Simulation summary

- amorphous InGaZnO4 (cooled at 3 K/ps), O atom (neighbours Ga at 1.82 Å (which has 4 O), Zn at 1.90 Å (4 O), Zn at 1.94 Å (4 O)), defect-free, quenched sample 7, 1 eV broadening, energy scale calibrated to ZnO's measured peak: r2SCAN with half a core hole (remark: such values missed their lab check; a learned potential made the glass) O K-edge absorption onset at a cross section of 0.25 Mb 532.53 eV, normalized first moment of the O K-edge XAS spectrum over 528–548 eV 539.22 eV, position of the 1st of 3 absorption peaks at the O K edge 534.3 eV, O K-edge NEXAFS peak energy (2nd peak out of 3) 537.0 eV, O K-edge XANES peak position (peak 3 of 3) 542.3 eV